Simulation summary

Within PBEsol ΔSCF on r2SCAN+rVV10 geometries, a C atom (in a molecule with no bond to the surface; bonded to 3 H and C) of intact adsorbed EtOH on (101) face of alpha-cristobalite SiO₂ with 2.4 O-bound trimethylsilyl groups and 2.4 OH groups per square nanometre (coverage 0.61 per nm²) (remark: its lab check passed, but had no case like this; one of several forms of this termination) is found to have a core-level C 1s binding energy (from the vacuum level of the adsorbate-free surface, calibrated to one measured line) of 289.81 eV. A C atom (in C3H7Cl2Si; bonded to 3 H and C) of the adsorbed product of the step Si-H* + Si(nPr)Cl3 → Si-Si(nPr)Cl2* + HCl on Si(100)-(2×1), with one H on each dimer atom (coverage 0.85 per nm²) was studied in PBEsol ΔSCF on r2SCAN+rVV10 geometries (remark: its lab check passed, but had no case like this; the product may have lower forms), where its core-level C 1s binding energy (from the vacuum level of the adsorbate-free surface, calibrated to one measured line) equals 289.33 eV. Within HSE06 ΔSCF on r2SCAN+rVV10 geometries, a C atom (bonded to 2 H, C and Al; C-C 1.54 Å, C-Al 1.98 Å) of intact adsorbed AlEt3 on clean m-HfO₂(1̄11) (coverage 0.76 per nm²) (remark: its lab check passed, but had no case like this) is found to have a core-level C 1s binding energy (from the vacuum level of the adsorbate-free surface, calibrated to one measured line) of 288.15 eV. A C atom (in C14H17Ru; bonded to 3 H and C; one of 2 alike) of reacted Ru(EtCp)2 (split into C14H17Ru (on Al and Ru) and H (on Ru)) on bare RuAl(110) (coverage 1.00 per nm²) was studied in r2SCAN ΔSCF on r2SCAN+rVV10 geometries (remark: its lab check passed, but had no case like this; other products may be lower; the hole is probably overscreened in this small cell), where its core-level C 1s binding energy (from the Fermi level, calibrated to one measured line) equals 285.16 eV. A C atom (bonded to 3 H and C; one of 4 alike) of gaseous diisopropylamine (HNiPr2) (isolated molecule) was studied in RPBE ΔSCF on r2SCAN+rVV10 geometries, where its core-level C 1s binding energy (from the vacuum level, calibrated to one measured line) equals 290.29 eV and its core-level C 1s binding-energy shift (relative to C bonded to 4 H in gaseous CH4) equals -0.55 eV. Within PBEsol ΔSCF on r2SCAN+rVV10 geometries, a C atom (bonded to 3 H and In; C-In 2.18 Å; one of 2 alike) of intact adsorbed InMe3 on O(2×1)/Mo(110) with threefold-hollow adsorption at θ_O = 0.5 (coverage 0.89 per nm²) (remark: its lab check passed, but had no case like this; at best metastable, as a reacted form is lower) is found to have a core-level C 1s binding energy (from the Fermi level, calibrated to one measured line) of 282.82 eV. Within r2SCAN ΔSCF on r2SCAN+rVV10 geometries, a C atom (bonded to 3 H and N; one of 2 alike) of intact adsorbed SiMe3(NMe2) on bare Ge(100) slab with p(2×2) dimer buckling (coverage 0.78 per nm²) (remark: its lab check passed, but had no case like this) is found to have a core-level C 1s binding energy (from the vacuum level of the adsorbate-free surface, calibrated to one measured line) of 290.68 eV. Within RPBE ΔSCF on r2SCAN+rVV10 geometries, a C atom (bonded to 3 H and N; one of 8 alike) of intact adsorbed Hf(NMe2)4 on p(2×2)-O/Ir(111) (0.25 ML, fcc hollow) (coverage 0.98 per nm²) (remark: its lab check passed, but had no case like this) is found to have a core-level C 1s binding energy (from the Fermi level, calibrated to one measured line) of 284.45 eV. A C atom (in C2H5S; bonded to 2 H, C and S) of reacted EtSH (split into C2H5S (on In) and H (on O)) on bare bixbyite In2O3(111) (coverage 0.56 per nm²) was studied in PBEsol ΔSCF on r2SCAN+rVV10 geometries (remark: its lab check passed, but had no case like this; other products may be lower), where its core-level C 1s binding energy (from the vacuum level of the adsorbate-free surface, calibrated to one measured line) equals 290.51 eV. Within RPBE ΔSCF on r2SCAN+rVV10 geometries, a C atom (bonded to 3 H and N; one of 8 alike) of intact adsorbed Hf(NMe2)4 on Ru(0001), with a full layer of H in fcc hollows (coverage 0.99 per nm²) (remark: its lab check passed, but had no case like this; partly dissociated, with a bond stretched by over 18%; a bond of the surface opens) is found to have a core-level C 1s binding energy (from the Fermi level, calibrated to one measured line) of 285.30 eV. Within PBEsol ΔSCF on r2SCAN+rVV10 geometries, a C atom (bonded to H and 2 C; one of 3 alike) of intact adsorbed pyridine on bare CoSi2(111), ending in a Si-Co-Si trilayer (coverage 0.91 per nm²) (remark: its lab check passed, but had no case like this) is found to have a core-level C 1s binding energy (from the Fermi level, calibrated to one measured line) of 285.00 eV. A C atom (in C2H5S; bonded to 2 H, C and S) of reacted EtSH (split into C2H5S (on Zr) and H (on O)) on surface-hydroxylated m-ZrO₂(1̄11) (4.5 OH_br/nm²) (coverage 0.75 per nm²) was studied in PBEsol ΔSCF on r2SCAN+rVV10 geometries (remark: its lab check passed, but had no case like this; other products may be lower), where its core-level C 1s binding energy (from the vacuum level of the adsorbate-free surface, calibrated to one measured line) equals 289.63 eV. Within PBEsol ΔSCF on r2SCAN+rVV10 geometries, a C atom (bonded to 2 H, N and C; one of 8 alike) of gaseous tetrakis(diethylamido)hafnium (Hf(NEt2)4) (isolated molecule) (remark: its lab check passed, but lacked some of these elements) is found to have a core-level C 1s binding energy (from the vacuum level, calibrated to one measured line) of 290.62 eV and a core-level C 1s binding-energy shift (relative to C bonded to 4 H in gaseous CH4) of -0.22 eV. Within PBEsol ΔSCF on r2SCAN+rVV10 geometries, a C atom (in C9H24HfN3; bonded to 3 H, N and Hf) of the adsorbed product of the step Hf(NEtMe)4 → Hf(NEtMe)3* + NEtMe* on bare (0001) face of beta-Si₃N₄ (coverage 0.67 per nm²) (remark: its lab check passed, but had no case like this; the surface is metastable, as it has a lower form; the product may have lower forms) is found to have a core-level C 1s binding energy (from the vacuum level of the adsorbate-free surface, calibrated to one measured line) of 292.56 eV. A C atom (bonded to H, 2 C and Hf; one of 10 alike) of intact adsorbed HfCp2Cl2 on a-Al₂O₃ (7.2 OH/nm²) (coverage 0.90 per nm²) was studied in PBEsol ΔSCF on r2SCAN+rVV10 geometries (remark: its lab check passed, but had no case like this; one small patch, and a learned potential made the glass; the surface is metastable, as it has a lower form), where its core-level C 1s binding energy (from the vacuum level of the adsorbate-free surface, calibrated to one measured line) equals 289.73 eV. A C atom (in CH3; bonded to 3 H, and to 2 Rh of the surface) of reacted AlMe2Cl (split into CH3AlCl (on Rh) and CH3 (on Rh)) on bare Rh(111) (coverage 1.01 per nm²) was studied in r2SCAN ΔSCF on r2SCAN+rVV10 geometries (remark: its lab check passed, but had no case like this; other products may be lower), where its core-level C 1s binding energy (from the Fermi level, calibrated to one measured line) equals 283.80 eV. Within PBEsol ΔSCF on r2SCAN+rVV10 geometries, a C atom (in C2H6N; bonded to 3 H and N; one of 2 alike) of the adsorbed product of the step Hf(NMe2)4 → Hf(NMe2)3* + NMe2* on clean (101)-oriented anatase-type TiO₂ surface (coverage 0.86 per nm²) (remark: its lab check passed, but had no case like this; the product may have lower forms) is found to have a core-level C 1s binding energy (from the vacuum level of the adsorbate-free surface, calibrated to one measured line) of 290.49 eV. Within HSE06 ΔSCF on r2SCAN+rVV10 geometries, a surface C atom (bonded to H and 3 C; level with the surface's top heavy atom; one of 16 alike) of diamond(100)-(2×1), with one H on each dimer atom is found to have a core-level C 1s binding energy (from the vacuum level, calibrated to one measured line) of 288.47 eV and a core-level C 1s binding-energy shift (relative to the substrate's own line) of 0.14 eV.